DFT results

Task: estimate the DFT-LDA result for a parallel bilayer of WSi2N4 on MoSi2N4 in AbBcBbA BcCaCcB stacking (anion positions in capital letters, lowest plane first, strained to remove the lattice mismatch) (remark: not checked against measurements).
Answer: vdW gap d_vdW (atomic plane to atomic plane) 2.999 Å, electrostatic potential offset between vacuum plateaus (top minus bottom) 138.7 mV, interlayer shear mode frequency in the rigid-layer approximation 15.5 cm^-1 and rigid-layer breathing mode frequency 25.7 cm^-1

Q: What does optB86b-vdW give for a parallel bilayer of GaSe-type AlTe on InSe in AbbA BccB stacking (anion positions in capital letters, lowest plane first, strained to remove the lattice mismatch) (remark: not checked against measurements; sensitive to the choice of valence shells)?
A: The vdW gap d_vdW (atomic plane to atomic plane) is 3.228 Å.

Task: estimate the r²SCAN+rVV10 result for a parallel bilayer of H-WTe2 on H-MoTe2 in AbA BcB stacking (anion positions in capital letters, lowest plane first, strained to remove the lattice mismatch) (remark: not checked against measurements).
Answer: vdW gap d_vdW (atomic plane to atomic plane) 3.590 Å, electrostatic potential offset between vacuum plateaus (top minus bottom) -14.7 mV, interlayer shear mode frequency in the rigid-layer approximation 13.3 cm^-1, rigid-layer breathing mode frequency 22.0 cm^-1 and net number of electrons transferred per unit area from the lower layer to the upper layer 0.43 ×10¹² cm⁻²

Task: estimate the DFT-LDA result for an AbbA BaC-stacked antiparallel heterobilayer of SnSe2 on GaSe (anion positions in capital letters, lowest plane first, strained to remove the lattice mismatch) (remark: not checked against measurements).
Answer: vdW gap d_vdW (atomic plane to atomic plane) 3.009 Å, electrostatic potential offset between vacuum plateaus (top minus bottom) -104.7 mV, interlayer shear mode frequency in the rigid-layer approximation 14.7 cm^-1 and rigid-layer breathing mode frequency 27.3 cm^-1

Task: estimate the DFT-LDA result for a bilayer of GaSe-type In2SSe (S-In-In-Se from the bottom) on InSe in AbbA BccB stacking (sites lettered from the bottom, anions in capitals, strained to a common lattice) (remark: not checked against measurements).
Answer: vdW gap d_vdW (atomic plane to atomic plane) 2.805 Å, electrostatic potential offset between vacuum plateaus (top minus bottom) 129.6 mV, interlayer shear mode frequency in the rigid-layer approximation 15.5 cm^-1 and rigid-layer breathing mode frequency 25.7 cm^-1

Task: estimate the optB86b-vdW result for an anti-aligned HfSe2 bilayer in the AbC AcB registry (biaxial strain of +4%, stacking sequence read from the bottom up, capital letters denote anions) (remark: not checked against measurements; sensitive to the choice of valence shells).
Answer: vdW gap d_vdW (atomic plane to atomic plane) 3.122 Å

Q: What does optB86b-vdW give for an antiparallel bilayer of ZrSe2 in AbC AcB stacking (under a vertical pressure of 4 GPa, sites lettered from the bottom, anions in capitals) (remark: not checked against measurements; sensitive to the choice of valence shells)?
A: The vdW gap d_vdW (atomic plane to atomic plane) is 2.712 Å.

Q: What does r²SCAN+rVV10 give for bilayer α-In2Se3 with oppositely polarized layers (tetrahedral sides outward) in AbBcA BaCcB registry (biaxial strain of -2%, stacking sequence read from the bottom up, capital letters denote anions) (remark: not checked against measurements; a layer's own planes slip at some shifts, so it may keep its form only by symmetry)?
A: The vdW gap d_vdW (atomic plane to atomic plane) is 3.114 Å, the electrostatic potential offset between vacuum plateaus (top minus bottom) is 16.1 mV, the interlayer shear mode frequency in the rigid-layer approximation is 11.7 cm^-1, the rigid-layer breathing mode frequency is 21.1 cm^-1, the site-averaged interlayer electrostatic potential difference φ_upper − φ_lower is 15.8 mV and the net number of electrons transferred per unit area from the lower layer to the upper layer is -0.53 ×10¹² cm⁻².

Q: What does DFT-LDA give for R-type (parallel) bilayer InSe with the stacking sequence AbbA BccB (biaxial strain of +4%, stacking sequence read from the bottom up, capital letters denote anions) (remark: not checked against measurements)?
A: The vdW gap d_vdW (atomic plane to atomic plane) is 2.761 Å, the electrostatic potential offset between vacuum plateaus (top minus bottom) is 25.3 mV, the interlayer shear mode frequency in the rigid-layer approximation is 16.4 cm^-1, the rigid-layer breathing mode frequency is 26.5 cm^-1 and the site-averaged interlayer electrostatic potential difference φ_upper − φ_lower is 20.8 mV.

Task: estimate the r²SCAN+rVV10 result for an AbA BcB-stacked WSe2 bilayer at 0° twist (biaxial strain of -1%, stacking sequence read from the bottom up, capital letters denote anions) (remark: not checked against measurements).
Answer: vdW gap d_vdW (atomic plane to atomic plane) 3.305 Å, electrostatic potential offset between vacuum plateaus (top minus bottom) -43.7 mV, interlayer shear mode frequency in the rigid-layer approximation 13.5 cm^-1, rigid-layer breathing mode frequency 24.2 cm^-1, valence-band splitting Δv(K) between the two highest bands 49 meV and site-averaged interlayer electrostatic potential difference φ_upper − φ_lower -41.9 mV

Task: estimate the rev-vdW-DF2 result for an antiparallel bilayer of BN in Ab Ba stacking (stacking order: bottom → top, anions: uppercase) (remark: not checked against measurements; sensitive to the choice of valence shells).
Answer: vdW gap d_vdW (atomic plane to atomic plane) 3.298 Å

Q: What does DFT-LDA give for a bilayer of WSSe (Se-W-S from the bottom) on MoSSe (S-Mo-Se from the bottom) in AbA BcB stacking (anion positions in capital letters, lowest plane first, strained to remove the lattice mismatch) (remark: not checked against measurements)?
A: The vdW gap d_vdW (atomic plane to atomic plane) is 3.125 Å, the electrostatic potential offset between vacuum plateaus (top minus bottom) is 11.3 mV, the interlayer shear mode frequency in the rigid-layer approximation is 18.6 cm^-1 and the rigid-layer breathing mode frequency is 29.1 cm^-1.